Calculated properties

Q: What does HSE06-D3(BJ)//r2SCAN+rVV10 give for the reaction AsH3(g) → AsH2* + H* (dissociative adsorption; AsH2 goes to the Si atom and H to the Ge atom) at the two atoms of one dimer (bare Si and bare Ge) on otherwise H-covered Si(001) with a (2×1) reconstruction (2.36 nm² cell) (remark: r2SCAN+rVV10 missed its lab check on barriers)?
A: The activation barrier relative to the adsorbed state is 0.64 eV, the ETS relative to separated reactants is -0.43 eV and the Ea,rev is 1.93 eV.